Q: What does r2SCAN give for tetragonal V2CrRu (P4/mmm, #123)?
A: The unscreened free-electron (Drude) plasma energy is 5.06 eV, the lowest unscreened intraband plasma energy over electric-field directions is 5.01 eV, the lowest volume plasmon energy Ep is 10.52 eV, the solar absorptance αs (opaque) is 40 %, the visible light transmission (VLT) through a 10 nm film is 10 % and the hyperbolic spectral bandwidth Δ(ħω) is 0.00 eV.

Q: What does r2SCAN give for orthorhombic SrCaGaSi (Amm2, #38)?
A: The unscreened free-electron (Drude) plasma energy is 2.39 eV, the lowest unscreened intraband plasma energy over electric-field directions is 1.09 eV, the lowest volume plasmon energy Ep is 12.15 eV, the solar absorptance αs (opaque) is 57 %, the visible light transmission (VLT) through a 10 nm film is 30 % and the hyperbolic spectral bandwidth Δ(ħω) is 0.40 eV.